| Formula | Symmetry | System | Method | Remark | Net spin moment of the cell [μB] | Largest spin moment on one atom [μB] |
|---|---|---|---|---|---|---|
| HfMn4Al | F-43m | neutral Al vacancy, 24-atom cell | mBEEF | doubtful | 11.54 | 0.923 |